Computed values

At the HSE06 ΔSCF on r²SCAN+rVV10 geometries level, a surface Mg atom (bonded to 5 O, and to N of the adsorbate; 0.1 Å above the adsorbate-free surface's top heavy atom) beside intact adsorbed HNMe2 on clean MgO(100) surface (adsorbed at a surface density of 0.71 × 10¹⁴ per cm²) shows a ΔE<sub>B</sub>(Mg 2p3/2) relative to the substrate line of 0.42 eV.